{"formula": "rhombohedral Sc8C3Se3O", "sg": "R-3m", "case": "substitutional P on the C site, site fraction 1/6", "xc": "HSE06", "energy of substitution [eV]": -0.81}
{"formula": "tetragonal MnAu4Ag(101)", "sg": "P4/mmm", "case": "thickness t = 6.3 Å", "xc": "MACE-MPA-0 (machine-learned potential)", "remark": "not the ground state", "surface formation energy [J/m^2]": 1.00}
{"formula": "monoclinic TaPt2Se3Te3(010)", "sg": "Cm", "case": "thickness t = 5.8 Å", "xc": "r2SCAN", "density of states within about 0.2 eV of the Fermi energy [states/eV per atom]": 0.438}
{"formula": "D03-ordered Fe3Al", "case": "substitutional Ag on the Al site, 25% Ag substitution", "xc": "LDA", "density of states within about 0.4 eV of the Fermi energy [states/eV per atom]": 1.013, "spin polarisation near the Fermi level [%]": -32.88, "net μ_spin per cell [Bohr magnetons]": 24.8, "maximum site-projected spin moment [Bohr magnetons]": 2.412}
{"formula": "monoclinic BeHg5Te6(010)", "sg": "Cm", "case": "thickness t = 13.5 Å", "xc": "HSE06", "ionization potential (IP) [eV]": 5.34}
{"formula": "Pt3Ag5", "sg": "P4/mmm", "case": "neutral Ag vacancy (site 1 of 3), 32-atom cell", "xc": "TM", "remark": "doubtful", "density of states within about 0.4 eV of the Fermi energy [states/eV per atom]": 0.739}
{"formula": "tetragonal KAgSe(100)", "sg": "P4/nmm", "case": "thickness t = 17.8 Å", "xc": "HSEsol", "calculated direct gap E_g,dir [eV]": 1.278}
{"formula": "triclinic ordered W0.75Mo0.25Se1.25Te0.75", "sg": "P1", "xc": "optB88-vdW", "calculated widest band gap in the vicinity of the Fermi level [eV]": 0.916, "calculated HOMO-LUMO energy gap ΔE_HL [eV]": 0.916}
{"formula": "Fe2ZnAl", "sg": "I4/mmm", "case": "neutral Fe-on-Al antisite, 36-atom cell", "xc": "PBEsol", "density of states within about 0.4 eV of the Fermi energy [states/eV per atom]": 0.745, "spin polarisation near the Fermi level [%]": -53.94, "net μ_spin per cell [Bohr magnetons]": 39.55, "maximum site-projected spin moment [Bohr magnetons]": 2.366}
{"formula": "ZrRu2SiGe", "sg": "I4mm", "xc": "optB88-vdW", "calculated E_g [eV]": 0.00}
{"formula": "orthorhombic Cu2SnS3", "sg": "Fdd2", "xc": "r²SCAN+SOC", "remark": "doubtful: so small a gap may close between the k-points", "calculated E_g [eV]": 0.02}
{"formula": "Au3Sb2", "sg": "P21/c", "case": "Cd substituting for Au (6-fold site), 1 in 18", "xc": "HSE06", "energy of substitution [eV]": 0.06}